Calculated properties

Calculations on a Mo atom (bonded to 6 C) of intact adsorbed Mo(CO)6 on ZrO2(-111) (monoclinic, hydroxylated, bridging OH at 4.5 nm⁻²) (coverage 0.75 per nm²) with r2SCAN on r2SCAN+rVV10 geometries yield a ground-state Bader charge of Mo of 1.40 e, a final-state Bader charge of Mo, including the core-hole charge of 1.12 e and a core-hole-induced increase in the adsorbate's Bader electron count (overestimates CT) of 0.07.
Calculations on a Mo atom (in Cl4Mo; bonded to 4 Cl, and to 3 Cu of the surface) of the adsorbed product of the step MoCl5 → MoCl4* + Cl* on uncovered (111) face of copper (coverage 1.14 per nm²) with r2SCAN on r2SCAN+rVV10 geometries (remark: the product may have lower forms) yield a ground-state Bader charge of Mo of 1.27 e, a final-state Bader charge of Mo, including the core-hole charge of 1.03 e, a Mo local magnetic moment (spin part, ground state) of 2.49 μ_B, a Mo local spin moment in the core-ionized state of 2.30 μ_B and a core-hole-induced increase in the adsorbate's Bader electron count (overestimates CT) of 1.04.
With r2SCAN on r2SCAN+rVV10 geometries, we obtain for a Mo atom (in F5Mo; bonded to 5 F, and to 2 O of the surface) of the adsorbed product of the step O-H* + MoF6 → O-MoF5* + HF on hydroxylated monoclinic HfO2 (-111) facet with 2.3 terminal OH and 2.3 μ-OH groups per nm² (coverage 0.76 per nm²) (remark: the product may have lower forms) a ground-state Bader charge of Mo of 2.96 e.
Calculations on a surface Mo atom (bonded to 10 Mo, and to 2 F of the adsorbate; 0.1 Å above the adsorbate-free surface's top heavy atom) beside reacted hexafluorobutadiene (split into C4F4 (on Mo) and 2 × F (on Mo)) on uncovered (110) face of molybdenum (coverage 0.89 per nm²) with r2SCAN on r2SCAN+rVV10 geometries (remark: other products may be lower) yield a ground-state Bader charge of Mo of 0.37 e and a final-state Bader charge of Mo, including the core-hole charge of -0.04 e.
With DFT (r2SCAN), we obtain for Mo substituting for Rh at an intrinsic stacking fault (ISF) on (111) in Rh (Fm-3m) a Q_Bader(Mo), site nearest the fault plane of 1.07 e, a d_min(Mo–X) at the site nearest the fault plane, X = any neighboring atom of 2.658 Å, a net atomic charge of Mo from Bader analysis, far from the fault of 1.08 e, a nearest-neighbor distance of Mo far from the fault of 2.669 Å and a defect relaxation volume away from the fault, in the bulk-like region of 1.5 Å3.
With r2SCAN+rVV10, we obtain for single Mo adatom on suspended graphene with a 555-777 divacancy (3 pentagons, 3 heptagons) (where it lands) a net Bader charge of Mo of 0.97 e, a Mo magnetic moment (Hirshfeld) of 2.31 μ_B, a net spin moment of 2 μ_B and a minimum Mo–C distance of 2.00 Å.
With DFT (r2SCAN), we obtain for an extra Mo atom in amorphous TiO2 (charge +3, mean over cells) (remark: a learned potential made the glass; charge or spin leaves the guest in some cells; an electronic state is unsure) a Bader charge of Mo at the highest-energy point of the migration path of 2.16 e, a saddle-point net spin moment for migration of 2.3 μ_B, a nearest-neighbour distance of Mo at the migration saddle point of 1.90 Å and an elastic strain energy of the glass network at the migration transition state of 7.51 eV.
Calculations on Mo migration by the interstitial mechanism in TiSi2 (Fddd) (axes a < b < c) with DFT (r2SCAN) yield a Bader charge of Mo in the lowest-energy configuration of 0.10 e, a magnetic moment of the molybdenum atom in the minimum-energy configuration of 0.0 μ_B, a ΔV_rel (ground state) of 21.2 Å3, a nearest molybdenum-silicon separation in the lowest-energy state of 2.50 Å and a nearest molybdenum-titanium separation in the lowest-energy state of 2.52 Å.
With DFT (r2SCAN), we obtain for molybdenum interstitial in amorphous Ta2O5 (charge +5, mean over cells) (remark: a learned potential made the glass; a saddle is unconfirmed) a Bader charge of Mo at the highest-energy point of the migration path of 2.49 e, a saddle-point net spin moment for migration of 1 μ_B, a nearest-neighbour distance of Mo at the migration saddle point of 1.71 Å and an elastic strain energy of the glass network at the migration transition state of 12.74 eV.
With DFT (r2SCAN), we obtain for an extra Mo atom in amorphous Ru37Ta37N26 (relaxed from the largest voids, mean over sites) (remark: a learned potential made the glass) a Bader charge of Mo at rest of 0.97 e, a V_Bader(Mo) at the energy minimum of 13.6 Å3, a magnetic moment of Mo at its equilibrium site of 0.0 μ_B and a shortest Mo–X distance (X = any atom), relaxed geometry of 2.05 Å.
Calculations on an extra Mo atom in organosilicate glass (SiCOH) with one methyl group to each Si (charge +2, mean over cells' lowest sites) with DFT (r2SCAN) (remark: the glass is a bond-switching model) yield a net Bader charge of Mo of 1.47 e and a net spin moment of 4 μ_B.
Calculations on lone molybdenum atom on a free-standing one-layer 1H-WS2 membrane with a top-side S vacancy dimer (where it lands from below) with r2SCAN+rVV10 yield a net Bader charge of Mo of 0.88 e, a Mo magnetic moment (Hirshfeld) of 3.71 μ_B, a net spin moment of 4 μ_B, a minimum Mo–S distance of 2.42 Å and a minimum Mo–W distance of 2.96 Å.